Calculated properties

DFT (LDA) gives the cesium zinc fluoride Cs2ZnF5 (P4/mmm) (remark: doubtful: the average over energy may be far from the value at the Fermi level itself, and can even change the other way) an average DOS within approximately ±0.2 eV of the Fermi level of 0.884 states/eV per atom. hybrid DFT (HSE06) predicts that the gallium aluminum indium phosphide Ga2Al4InP7 (Cm) has a ΔHf of -0.61 eV atom⁻¹. hybrid DFT (HSE06) gives Pt3Au2Cu intermetallic (P-3m1) (-1.5% uniaxial strain parallel to [1-100]) an average DOS within approximately ±0.2 eV of the Fermi level of 0.344 states/eV per atom, a ΔE vs. the undeformed cell of 2.650 meV per atom and a uniaxial tensile stress (negative in compression) of -3.660 GPa. r2SCAN+D3(BJ) predicts that Sb4Se3 (R-3m) (-1% uniaxial strain parallel to [1-100]) has a ΔE vs. the undeformed cell of 0.530 meV per atom and a uniaxial tensile stress (negative in compression) of -0.601 GPa. hybrid DFT (HSE06) gives La5YSnSiC2 (Immm) an average DOS within approximately ±0.4 eV of the Fermi level of 0.405 states/eV per atom, a G_VRH of 49.00 GPa, a Young's modulus (Voigt–Reuss–Hill average) of 119.4 GPa, an ω_max(Γ) of the simulation cell of 440.1 1/cm, a Poisson's ratio νH in the Hill approximation of 0.218 and a polycrystalline longitudinal sound velocity of 4.800 km/s. DFT (PBEsol) predicts that the scandium indium aluminum nitride ScIn2AlN4 (I-4) has an elastic stiffness coefficient c13 of 131.5 GPa, an elastic stiffness coefficient c33 of 202.5 GPa, an elastic stiffness coefficient c44 of 84.47 GPa, a Poisson's ratio νH in the Hill approximation of 0.331, a polycrystalline longitudinal sound velocity of 6.533 km/s and a S-wave velocity of the polycrystalline material of 3.283 km/s. DFT (LDA) gives MgRhAgGa intermetallic (F-43m) an average DOS within approximately ±0.2 eV of the Fermi level of 0.443 states/eV per atom and an avg. Fermi velocity vF of 7.378 10⁵ m/s. DFT (PBEsol) predicts that BeMg4SSe4 (R3m) has a total (electronic + ionic) dielectric constant of 7.7. HSE06+D3(BJ) gives zirconium disulphide (ZrS2) (R-3m) (under biaxial strain of +1% in the (0001) plane) a calculated electronic band gap of 1.49 eV. In the lab, unstrained ZrS2 (phase not stated) shows a band gap of 1.68 eV (single crystal, 298 K, indirect, E perpendicular to c, optical transmission). DFT (PBEsol) predicts that TiPd2Sn intermetallic (P4/mmm) has a ΔHf of -0.58 eV atom⁻¹. MACE-MPA-0 (machine-learned potential) predicts that the zinc mercury telluride Zn4HgTe5 (R3m) has a minimum optical phonon frequency ω_min at the Γ point (imaginary modes negative) of 22.83 1/cm. r2SCAN+rVV10 gives the manganese germanide Mn2Ge (P63/mmc) a magnetization M of 2.12 μB/atom. DFT (LDA) gives ZrCuGa2 (P4/mmm) (at 1.5 GPa) a volume of 15.1 Å³ per atom. hybrid DFT (HSE06) predicts that the cadmium zinc sulfide CdZnS2 (Pmn21) (lattice fixed to that of HgZnS2) has a calculated minimum direct energy gap of 2.485 eV. hybrid DFT (HSE06) predicts that the indium phosphide In3P2 (P-3m1) has a calculated electronic band gap of 0.00 eV. DFT (r2SCAN) predicts that the calcium indium gallium telluride Ca2In3GaTe8 (Pm) (under biaxial strain of +2.4% in the (010) plane) (remark: without LO-TO splitting) has a top zone-centre optical mode of 208 1/cm.